DFT results

According to r²SCAN, La3PtGa3 (space group C2/m) has a field gradient Vzz (Pt) of 19.0 ×10²¹ V/m² and a field gradient's asymmetry (Pt) of 0.30.
At the r²SCAN level, the neutral Ga vacancy (V_Ga) in Ga2MgSiN4 (space group I-42m, no. 121) (Ga-rich) shows a unrelaxed formation energy of 8.03 eV.
At the r²SCAN+U level, ZnCuK2F6 (space group P4/mbm, no. 127) shows a formation energy of -2.63 eV per atom.
According to r²SCAN+U with HSE06's shift, melt-quenched amorphous Si0.51Al0.34La0.15O0.896N0.573 (remark: a learned potential made the glass) has a computed Tauc gap of 4.808 eV and a refractive index at 633 nm of 1.861.
According to r²SCAN, HfZrPdAu (space group P4mm) has an electrons outside the atoms per formula unit of 0.11.
At the r²SCAN+SOC level, Co4ScGe2 (space group P4_2/mnm, no. 136) shows a magnetic anisotropy constant of 1.56 MJ/m³, a magnetic anisotropy energy of 0.23 meV per magnetic atom, a magnetic anisotropy field of 5.0 T, a magnetic hardness parameter of 1.79 and a bound on the energy product of 122 kJ/m³.
According to r²SCAN+U, CoBF5 (space group C2/c, no. 15) has a rms displacement along one axis at 0 K (Co) of 0.047 Å, a rms displacement along one axis at 0 K (B) of 0.058 Å and a rms displacement along one axis at 0 K (F) of 0.071 Å.
At the r²SCAN level, the 193Ir Mössbauer spectrum of Ir4Tm5Ge10 (space group P4/mbm, no. 127) shows a quadrupole splitting (Ir) of -1.59 mm/s, a field gradient Vzz (Ir) of -9.53 ×10²¹ V/m² and a field gradient's asymmetry (Ir) of 0.71.